Computed values

With GGA-PBEsol, we obtain for the band of the Si-O stretch of OH bonded to Si (mixed with the motion of the slab's own bonds; bend of OH bonded to Si; the higher in wavenumber of 2 such; one mode per cell) at the reacting site after the step O-HfI3* + H → O-HfI2* + HI (earlier: HfI4 binds at O-H and loses I as HI) on low-cristobalite SiO₂(101) (single-silanol coverage: 4.9 nm⁻²) (supercell cross-section 1.6 nm²) (remark: not checked against measurements; the product may have lower forms) an absolute IR intensity A per cell (E-field perpendicular to the surface) of 10 km/mol.